Na2Te in Fm-3m, (311) surface, 8.7 Å film; LDA; ionization energy 3.87 eV
NbWMoReS₈ in Pmm2; SCAN (remark: doubtful: it includes the strain energy of another functional's geometry); enthalpy of formation -0.86 eV per atom
Ti4Mo4C5 in Cm, neutral Ti vacancy (site 1 of 3), 26-atom cell, from the pure elements; vdW-DF2 (remark: doubtful: it includes the strain energy of another functional's geometry); defect formation enthalpy ΔHf 3.47 eV
Ta₆SnPb in Pm3̄, neutral antisite tantalum on the tin sublattice, 32-atom cell, μi = μi(pure element); PBE (remark: doubtful: it includes the strain energy of another functional's geometry); defect formation enthalpy ΔHf -0.85 eV
BaPtSb in P6̄m2, (112̄0) facet, thickness t = 9.2 Å; r2SCAN; density of states within about 0.2 eV of the Fermi energy 0.788 states/eV per atom
BeZnSeTe in P3m1; PBE; theoretical VBM–CBM gap 1.26 eV
CdZnAs₂S₆ in C2; rev-vdW-DF2 (remark: doubtful); orientationally averaged effective hole mass (harmonic average) 1.286 mₑ
YScN2 in P4/mmm; revPBE (remark: doubtful: it includes the strain energy of another functional's geometry); enthalpy of formation -1.59 eV per atom
ordered Zr₀.₅Ti₀.₅O₂ in Pnc2, neutral antisite zirconium on the titanium sublattice, 24 atoms/cell; PBE (remark: doubtful: the result may have an error that comes from the set-up or the analysis); mean radial displacement of the defect's first coordination shell (positive outward) 0.126 Å
InGa₂Sb₃ in I4̄m2, (100) facet, thickness t = 8.8 Å; r2SCAN+rVV10; theoretical lowest direct band-gap energy E_dir 0.694 eV
SnPb₃Se₂Te₂ in I4/mmm; LDA; highest Gamma-point phonon wavenumber of the calculated cell 116.3 cm-1
Bi₂SeS₂ in Pnma; PBEsol; V/N 25.3 Å³/atom
Hf4Al2CN in P-3m1, neutral N vacancy, 32-atom cell; rev-vdW-DF2; density of states within about 0.4 eV of the Fermi energy 0.422 states/eV per atom
NbBiCl in P3m1, sheet, 1 monolayer; rev-vdW-DF2; cleavage energy Ecl 0.34 J/m^2
Sr₂TiO₄ in Immm, neutral vacancy on the titanium sublattice, 35-atom simulation cell, -0.75% equibiaxial strain parallel to (100); PBEsol; mean radial displacement of the defect's first coordination shell (positive outward) 0.115 Å; maximum host-atom displacement Δr_max 0.221 Å
CoNiSi₄ in P4/mmm, (101) facet, thickness t = 9.3 Å; PBE; surface energy σ 1.27 J/m^2